DFT results

Task: estimate the HSE06 result for CuF7GaSc [P-1].
Answer: theoretical E_g (direct) 3.90 eV and theoretical SOC-corrected band gap 3.88 eV

Task: estimate the r2SCAN result for LaO4Sr [Cm] (remark: the magnetic order is undecided).
Answer: largest atom-resolved magnetic moment 0.31 μ_B, μ_0M 0.12 T and ferromagnetic stabilization energy relative to the lowest competing magnetic order 0.0 meV per magnetic atom